When Ba2Pt6GeB [R-3m] is calculated with r2SCAN, the mean Bader basin volume (Ba) is 22.9 Å³, the mean Bader basin volume (Pt) is 21.1 Å³, the mean Bader basin volume (Ge) is 15.0 Å³ and the mean Bader basin volume (B) is 6.5 Å³.